Calculated properties

HSE12 gives a (100) slab of ordered Hf0.5Ti0.5S2 (space group #4) (5.8 Å film) a calculated band gap of 0.97 eV.